Calculated properties

We ran DFT-LDA on titanium monoselenide (TiSe) in Pnma, #62 and found that its density of states within about 0.2 eV of the Fermi energy is 0.538 states/eV per atom.